Computed values

crystal & space group & system & theory & remark & result \\
\hline
ScBiSe & P4/nmm & neutral Bi-on-Se antisite, 24-atom cell & MS-PBEl & - & density of states within about 0.4 eV of the Fermi level 0.459 states/eV per atom \\
Au3MgZn4 & C2/m, #12 & - & r2SCAN+SOC & doubtful: it includes the strain energy of another functional's geometry & formation energy -0.28 eV per atom \\
InGa3Al2N6 & P3m1 & neutral N vacancy (site 4 of 6), 36-atom cell, from the pure elements & LDA & doubtful: it includes the strain energy of another functional's geometry & formation energy 4.38 eV \\
Au2InSb (100) surface & Pmmn, #59 & 4.4 Å thick & r2SCAN+rVV10 & - & density of states within about 0.2 eV of the Fermi level 0.644 states/eV per atom \\